Calculated properties

1. tetragonal CaLa2Gd2MgSi2O12 (I4_1/acd): DFT-r2SCAN ρ 5.47 g/cm3, energy relative to competing phases 96 meV/atom, atomization energy per atom 6.58 eV/atom
2. triclinic Ca2CuMoO6 (P-1): r2SCAN+U ρ 4.81 g/cm3
3. bixbyite-type Zr2ON2 (Ibca): DFT-r2SCAN ρ 5.77 g/cm3, atomization energy per atom 7.15 eV/atom
4. cubic Os3Ge3As4 (Im-3m): r2SCAN+rVV10 ρ 10.96 g/cm3, energy relative to competing phases 169 meV/atom, atomization energy per atom 5.02 eV/atom, N(EF) 0.21 per eV per atom
5. monoclinic MgScInS4 (P2/c): r2SCAN+rVV10 ρ 3.38 g/cm3, energy relative to competing phases 19 meV/atom, atomization energy per atom 4.53 eV/atom
6. tetragonal SnSe2 (I-42d): r2SCAN+rVV10 ρ 5.03 g/cm3, energy relative to competing phases 67 meV/atom, atomization energy per atom 3.33 eV/atom; vs measured: SnSe2 (P-3m1): cohesive energy 3.03 eV per atom (heats of formation); SnSe2 (trigonal, P-3m1): density 6.01 g/cm³
7. orthorhombic CsTh2I5 (Pbcm): r2SCAN+rVV10 ρ 6.32 g/cm3, atomization energy per atom 3.92 eV/atom
8. GdCd7Zn8AsTe7Se8 (R3m): r2SCAN+rVV10 ρ 5.64 g/cm3, energy relative to competing phases 69 meV/atom, atomization energy per atom 2.85 eV/atom
9. Sr3AlHfTaO9 (P3m1): DFT-r2SCAN ρ 7.02 g/cm3, atomization energy per atom 6.70 eV/atom
10. defect chalcopyrite ZnIn2Te4: r2SCAN+rVV10 ρ 5.72 g/cm3, energy relative to competing phases -17 meV/atom, atomization energy per atom 2.90 eV/atom; vs measured: density 5.83 g/cm³ (defect chalcopyrite)
11. trigonal K2W4O13 (P-3): r2SCAN+rVV10 ρ 6.24 g/cm3, energy relative to competing phases -5 meV/atom, atomization energy per atom 6.21 eV/atom
12. tetragonal Mn2FeCr5N8 (P4/mmm): DFT-r2SCAN ρ 6.20 g/cm3, energy relative to competing phases 43 meV/atom, atomization energy per atom 4.84 eV/atom, N(EF) 0.17 per eV per atom
13. hexagonal Th7Co4Ge3Si6 (P-6): DFT-r2SCAN ρ 9.05 g/cm3, energy relative to competing phases 68 meV/atom, atomization energy per atom 5.73 eV/atom, N(EF) 0.58 per eV per atom
14. orthorhombic Mn2SnN3 (Cmc2_1): DFT-r2SCAN ρ 5.74 g/cm3, energy relative to competing phases 189 meV/atom, atomization energy per atom 4.22 eV/atom
15. rhombohedral ScSb3Te6 (R-3m): r2SCAN+rVV10 ρ 6.03 g/cm3, energy relative to competing phases 8 meV/atom, atomization energy per atom 3.21 eV/atom
16. Sc4V6C9 (C2/m): DFT-r2SCAN ρ 4.88 g/cm3, energy relative to competing phases 46 meV/atom, atomization energy per atom 6.54 eV/atom, N(EF) 0.35 per eV per atom
17. monoclinic La29As24Te4Se3 (C2/m): r2SCAN+rVV10 ρ 5.92 g/cm3, energy relative to competing phases 25 meV/atom, atomization energy per atom 5.44 eV/atom, N(EF) 0.09 per eV per atom
18. rhombohedral TlNb2S4 (R-3m), no spin: r2SCAN+rVV10 ρ 6.11 g/cm3, atomization energy per atom 5.15 eV/atom, N(EF) 0.582 per eV per atom
19. tetragonal Bi2GeTeO8 (I-4): DFT-r2SCAN ρ 7.88 g/cm3, energy relative to competing phases 104 meV/atom, atomization energy per atom 4.09 eV/atom
20. rhombohedral ThHfCN (R3m): DFT-r2SCAN ρ 12.17 g/cm3, atomization energy per atom 7.40 eV/atom, N(EF) 0.271 per eV per atom
21. ScZrW2MoC5 (P63mc): DFT-r2SCAN ρ 9.89 g/cm3, energy relative to competing phases 62 meV/atom, atomization energy per atom 7.33 eV/atom, N(EF) 0.35 per eV per atom
22. hexagonal Sc3GeS2 (P6_322): DFT-PBEsol ρ 4.08 g/cm3, energy relative to competing phases 51 meV/atom, N(EF) 0.42 per eV per atom
23. rhombohedral Na2SrGeSb2(PO4)6 (R3): DFT-r2SCAN ρ 3.67 g/cm3, energy relative to competing phases 27 meV/atom, atomization energy per atom 5.06 eV/atom
24. Ti4Ge2N3 (P63/mmc): DFT-r2SCAN ρ 5.86 g/cm3, energy relative to competing phases 63 meV/atom, atomization energy per atom 5.93 eV/atom, N(EF) 0.45 per eV per atom